Calculated properties

compound; system; theory; remark; result
monolayer of MoS2, then modified (S replaced by F: 8.6 per nm²); recoil ejection of MoF from the surface, kick along the outward normal to the group MoF as a whole with ligands that it shared with its neighbours, which has 3 Mo-S, 2 Mo-F and 2 F-Mo bonds to the surface and whose Mo lies 1.90 Å below the highest atom, 1.40 nm² cell at 0 K, one trajectory after a recoil of 10.65 eV, the departing fragment being the kicked atoms with any ligands that hung on them, less any that have broken away; r²SCAN molecular dynamics; -; "sum of the atomic-sphere magnetic moments of the departing fragment at 14.28 fs 1.53 Bohr magnetons; sum of the atomic-sphere magnetic moments of the departing fragment at 31.21 fs 2.80 Bohr magnetons; sum of the atomic-sphere magnetic moments of the departing fragment at 50.66 fs 2.90 Bohr magnetons; sum of the atomic-sphere magnetic moments of the departing fragment at 69.76 fs 3.26 Bohr magnetons; sum of the atomic-sphere magnetic moments of the departing fragment at 89.37 fs 3.34 Bohr magnetons; sum of the atomic-sphere magnetic moments of the departing fragment at 112.15 fs 3.32 Bohr magnetons"
non-crystalline SiO2 with OH, rearranged, then with added HCl at an areal density of 2.8 nm⁻²; recoil ejection of Cl from the surface, kick along the outward normal to the Cl atom, which has no covalent bonds to the surface and lies 0.25 Å below the highest atom, 1.45 nm² cell at 0 K, one trajectory after a recoil of 1.915 eV, the departing fragment being the kicked atoms with any ligands that hung on them, less any that have broken away; r²SCAN molecular dynamics; "may be off, as the trajectory didn't conserve energy well; a learned potential made the glass"; "sum of the atomic-sphere magnetic moments of the departing fragment at 16.3 fs 0.00 Bohr magnetons; sum of the atomic-sphere magnetic moments of the departing fragment at 34.3 fs 0.00 Bohr magnetons; sum of the atomic-sphere magnetic moments of the departing fragment at 55.3 fs 0.00 Bohr magnetons; sum of the atomic-sphere magnetic moments of the departing fragment at 88.3 fs 0.00 Bohr magnetons; sum of the atomic-sphere magnetic moments of the departing fragment at 119.8 fs 0.00 Bohr magnetons; sum of the atomic-sphere magnetic moments of the departing fragment at 149.8 fs 0.00 Bohr magnetons"
amorphous HfO2 surface with 6.7 nm⁻² OH, modified by OH→F replacement at 5.0 nm⁻²; recoil ejection of HfF from the surface, kick along the outward normal to the group HfF as a whole, which has 3 Hf-O and 2 Hf-F bonds to the surface and whose Hf lies 1.91 Å below the highest atom, 1.19 nm² cell at 0 K, one trajectory after a recoil of 17.33 eV, the departing fragment being the kicked atoms with any ligands that hung on them, less any that have broken away; r²SCAN molecular dynamics; a learned potential made the glass; "sum of the atomic-sphere magnetic moments of the departing fragment at 170.8 fs 0.00 Bohr magnetons; sum of the atomic-sphere magnetic moments of the departing fragment at 218.8 fs 0.01 Bohr magnetons"